Simulation summary

r2SCAN meta-GGA run on self-trapped holes (a peroxide at charge +2) in amorphous InGaZnO4 of low density (5.53 g/cm³), on atoms within a few Å of an O site at the top of the valence band, originally bonded to Zn at 1.92 Å, Zn at 1.93 Å, Zn at 2.03 Å, In at 2.13 Å (remark: a learned potential made the glass; not checked against measurements, and a related check on crystals missed; one site in one model; the holes would rather be in the valence band) finished: (0/2+) level's depth below the conduction band minimum = 1.76 eV, (0/2+) level relative to the valence band maximum = -0.40 eV